Computed values

1. SiGe (space group F-43m) doped with V to 1.5×10²¹ cm⁻³ (6.25% substitution of Si), ordered alloy, neutral dopants in a periodic supercell, undoped r2SCAN lattice parameters: r2SCAN meta-GGA (remark: the same calculation in HSE06 missed its lab check) effect of spin-orbit interaction on the optical effective mass m*_opt (pure host, rigid bands, equal hole count) 5 %